- monoclinic indium aluminum chloride (InAl2Cl8) in C2/m: HSE06 hybrid DFT calculated direct band gap 1.21 eV
- tetragonal potassium tetraperoxochromate(V) in I-42m: HSE06 hybrid DFT calculated direct band gap 3.94 eV
- orthorhombic YbCmSe3 in Cmcm: HSE06 hybrid DFT calculated direct band gap 1.30 eV
- tetragonal C8H24N4P4 in I4_1/a: r2SCAN+rVV10 calculated direct band gap 4.52 eV
- NaLiOsBr6 in P-31c: r2SCAN+rVV10 calculated direct band gap 0.33 eV, calculated band gap with SOC 0.37 eV
- orthorhombic barium iron oxide (Ba3Fe3O8) in Amm2: HSE06 hybrid DFT calculated direct band gap 0.40 eV
- tetragonal La5Li5Si4N12 in P-4b2: HSE06 hybrid DFT calculated direct band gap 3.58 eV, calculated band gap with SOC 3.54 eV
- triclinic C16H20CuMo6N6O22 in P-1: HSE06 hybrid DFT calculated direct band gap 3.82 eV
- rhombohedral rubidium sodium cerium bromide (RbNa2CeBr6) in R3: r2SCAN+U calculated direct band gap 2.15 eV
- Ra3TiS5 in I4/mcm: r2SCAN+rVV10 calculated direct band gap 1.87 eV, calculated band gap with SOC 1.87 eV
- monoclinic AmMnTeO6 in C2/c: HSE06 hybrid DFT calculated direct band gap 2.52 eV
- Na2CeGeTe4 in P2/m: HSE06 hybrid DFT calculated direct band gap 0.84 eV, calculated band gap with SOC 0.67 eV, calculated min. direct gap (incl. SOC) 0.70 eV